Calculated properties

FePtB in Cmcm; DFT-r2SCAN (remark: the magnetic order is undecided); net magnetic moment: 0.00 μB/atom
tetragonal LaVO4 in I41/amd; DFT-HSE06; net magnetic moment: 0.00 μB/atom
Fe3Al2B2 in Cmmm; DFT-r2SCAN (remark: the magnetic order is undecided); net magnetic moment: 0.00 μB/atom
NdTaO4 in I-4; DFT-r2SCAN (remark: 4f moments left out); net magnetic moment: 0.00 μB/atom
Rb5Gd2Sc3O10 in C2/m; r²SCAN+rVV10; net magnetic moment: 0.00 μB/atom
Lu2ZnSe4 in P63mc; r²SCAN+rVV10; net magnetic moment: 0.00 μB/atom
GdIr2Si2 in I4/mmm; DFT-r2SCAN; net magnetic moment: 0.00 μB/atom
BaSr2Sc6Zr6Sb6S3 in Pmmn; DFT-r2SCAN; net magnetic moment: 0.00 μB/atom
In2GaAlAs4 in I-4; r²SCAN+rVV10; net magnetic moment: 0.00 μB/atom
Bi2Hf24Zr11Ge11O96 in Imm2; DFT-r2SCAN; net magnetic moment: 0.00 μB/atom
Be13C5N2 in Pnnm; DFT-r2SCAN; net magnetic moment: 0.00 μB/atom
Al4Si2C5 in P2_1/c; HSEsol; net magnetic moment: 0.00 μB/atom
Na6CrO4(O2)2 in P2_1/m; DFT-HSE06; net magnetic moment: 0.00 μB/atom
Cu7Se4 in P-3m1; DFT-r2SCAN; net magnetic moment: 0.00 μB/atom
Hf2ReIr in Fm-3m; DFT-r2SCAN; net magnetic moment: 0.00 μB/atom
Ti9V15O56 in R3; r²SCAN+U (remark: the magnetic order is undecided); net magnetic moment: 0.01 μB/atom
delafossite CuRhO2 in R-3m; DFT-r2SCAN; net magnetic moment: 0.00 μB/atom
Ge3Sb2O9 in P6_3/m; DFT-r2SCAN; net magnetic moment: 0.00 μB/atom
CoHPO3·H2O in Pmn2_1; r²SCAN+U+rVV10; net magnetic moment: 0.00 μB/atom
Ag3Mg4In2AlS10 in C2; DFT-r2SCAN; net magnetic moment: 0.00 μB/atom
K8SiTe3F6 in Pm-3m; DFT-HSE06; net magnetic moment: 0.00 μB/atom
K2Mo3O10 in C2/c; r²SCAN0; net magnetic moment: 0.00 μB/atom
BiNbO4 in P2/c; DFT-r2SCAN; net magnetic moment: 0.00 μB/atom
LiNb3O8 (lithium triniobate) in P-42_1m; DFT-r2SCAN; net magnetic moment: 0.00 μB/atom
Ti3Al7Si2 in Immm; DFT-r2SCAN; net magnetic moment: 0.00 μB/atom
MgCo2S4 in Fd-3m; DFT-r2SCAN; net magnetic moment: 0.00 μB/atom
OsSbP in P2_1/c; DFT-HSE06; net magnetic moment: 0.00 μB/atom
Zr3SnC2Sb in P2_1/m; DFT-r2SCAN; net magnetic moment: 0.00 μB/atom
Co3Ni4ZnGa4 in Pmma; DFT-r2SCAN (remark: the magnetic order is undecided); net magnetic moment: 0.44 μB/atom
Ti3TaN2 in Cmcm; DFT-r2SCAN; net magnetic moment: 0.00 μB/atom
Zr4C3Bi in P6_3/mmc; DFT-r2SCAN; net magnetic moment: 0.00 μB/atom
Ag3Sc2V3O12 in Ia-3d; DFT-r2SCAN; net magnetic moment: 0.00 μB/atom